DFT results

Formula	Case	Theory	Remark	Activation barrier from the adsorbed reactant [eV]
H atom transfer from adsorbed CH2C(CH)CH2 to the Si-terminated (112) surface of tetragonal MoSi2, leaving CH2C(C)CH2*	-	optB88-vdW//rev-vdW-DF2	the same calculation in rev-vdW-DF2 missed its lab check	1.24
dissociation of adsorbed MoO(OH)Br2 into adsorbed MoO2Br2 and H on Mo(321)	-	optB88-vdW//rev-vdW-DF2	the same calculation in rev-vdW-DF2 missed its lab check	0.63
forward step Al(N(CH3)2)* → Al* + N(CH3)2* on the mixed Al/Rh-terminated RhAl(110) surface	-	optB88-vdW//rev-vdW-DF2	the same calculation in rev-vdW-DF2 missed its lab check	1.18
the reaction Ru(acac)2(CO)2* → Ru(acac)2(CO)* + CO* on Ru(0001) precovered with 1.9 acac per nm²	1.59 nm² cell, acac: acetylacetonate	optB88-vdW//rev-vdW-DF2	the same calculation in rev-vdW-DF2 missed its lab check on clean surfaces' barriers; the saddle has no imaginary mode on a rigid slab	0.52